DFT results

formula & space group & theory & remark & result \\
\hline
RbLiZnO2 & P3m1 & PET-OMAD-S (machine-learned potential) & - & C44 40.39 GPa; Poisson's ratio (Voigt–Reuss–Hill average) 0.252; polycrystalline longitudinal sound velocity 5.218 km/s; transverse wave speed cT in a polycrystalline solid 3.006 km/s; elastic Debye temperature θD 419.5 K \\
In5Ga2P3As4 & R3m & PET-OMAD-S (machine-learned potential) & - & C44 25.20 GPa; Poisson's ratio (Voigt–Reuss–Hill average) 0.295; HV (empirical estimate) 4.346 GPa; polycrystalline longitudinal sound velocity 4.381 km/s; transverse wave speed cT in a polycrystalline solid 2.363 km/s; elastic Debye temperature θD 267.0 K \\
ScNbV2P2 & I4mm & PET-OMAD-S (machine-learned potential) & - & C44 97.86 GPa; Poisson's ratio (Voigt–Reuss–Hill average) 0.301 \\
NbCoPdSi2 & I-4m2 & HSE06 & doubtful & C44 71.26 GPa; Poisson's ratio (Voigt–Reuss–Hill average) 0.353; polycrystalline longitudinal sound velocity 6.002 km/s; transverse wave speed cT in a polycrystalline solid 2.860 km/s; elastic Debye temperature θD 396.1 K \\
ordered Cd0.8Zn0.2Se0.4Te0.6 & R3m & Stillinger-Weber (force field) & - & C44 21.97 GPa; Poisson's ratio (Voigt–Reuss–Hill average) 0.295; polycrystalline longitudinal sound velocity 3.720 km/s; transverse wave speed cT in a polycrystalline solid 2.006 km/s; elastic Debye temperature θD 214.2 K \\
RbLuIn2I6 & R3 & MACE-MPA-0 (machine-learned potential) & - & C44 3.12 GPa; Poisson's ratio (Voigt–Reuss–Hill average) 0.375; polycrystalline longitudinal sound velocity 1.613 km/s; transverse wave speed cT in a polycrystalline solid 0.722 km/s; elastic Debye temperature θD 65.81 K \\
MgLaCuGa2 & I-4m2 & MACE-MPA-0 (machine-learned potential) & - & C44 41.06 GPa; Poisson's ratio (Voigt–Reuss–Hill average) 0.280; polycrystalline longitudinal sound velocity 4.162 km/s; transverse wave speed cT in a polycrystalline solid 2.299 km/s; elastic Debye temperature θD 276.8 K \\
RhZn2Al6 & P-62m & PBEsol & - & C44 26.70 GPa; Poisson's ratio (Voigt–Reuss–Hill average) 0.325; polycrystalline longitudinal sound velocity 5.524 km/s; transverse wave speed cT in a polycrystalline solid 2.815 km/s; elastic Debye temperature θD 378.2 K \\
NaLaTi2O6 (sodium lanthanum titanate) & R3 & HSE12s & doubtful & C44 -42.62 GPa \\
TaW3 & P4/nmm & SevenNet-0 (machine-learned potential) & - & C44 19.14 GPa; Poisson's ratio (Voigt–Reuss–Hill average) 0.444; polycrystalline longitudinal sound velocity 4.040 km/s; transverse wave speed cT in a polycrystalline solid 1.278 km/s; elastic Debye temperature θD 169.8 K \\
CuHg2AlS4 & I-42m & PET-OMat-S+D3(BJ) (machine-learned potential) & - & C44 28.44 GPa; Poisson's ratio (Voigt–Reuss–Hill average) 0.358; polycrystalline longitudinal sound velocity 4.094 km/s; transverse wave speed cT in a polycrystalline solid 1.926 km/s; elastic Debye temperature θD 231.6 K \\
In2GaSbAs2 & I-4m2 & PBEsol & - & C44 32.46 GPa; Poisson's ratio (Voigt–Reuss–Hill average) 0.292; HV (empirical estimate) 3.894 GPa; polycrystalline longitudinal sound velocity 3.963 km/s; transverse wave speed cT in a polycrystalline solid 2.148 km/s; elastic Debye temperature θD 234.2 K \\
BaGaSb & P3m1 & PBEsol & - & C44 33.14 GPa; Poisson's ratio (Voigt–Reuss–Hill average) 0.266; polycrystalline longitudinal sound velocity 3.394 km/s; transverse wave speed cT in a polycrystalline solid 1.918 km/s; elastic Debye temperature θD 202.2 K \\
Ca2AgCd & Fm-3m & HSE06 & - & C44 20.13 GPa; Poisson's ratio (Voigt–Reuss–Hill average) 0.296; polycrystalline longitudinal sound velocity 3.440 km/s; transverse wave speed cT in a polycrystalline solid 1.853 km/s; elastic Debye temperature θD 204.0 K \\
MgLu2IrO6 & R-3 & SevenNet-l3i5 (machine-learned potential) & - & C44 39.92 GPa; Poisson's ratio (Voigt–Reuss–Hill average) 0.311; polycrystalline longitudinal sound velocity 4.426 km/s; transverse wave speed cT in a polycrystalline solid 2.316 km/s; elastic Debye temperature θD 336.2 K \\
MgCdZnTe3 & P63mc & PET-OMAD-S (machine-learned potential) & - & C44 12.51 GPa; Poisson's ratio (Voigt–Reuss–Hill average) 0.337; polycrystalline longitudinal sound velocity 3.420 km/s; transverse wave speed cT in a polycrystalline solid 1.696 km/s; elastic Debye temperature θD 178.8 K \\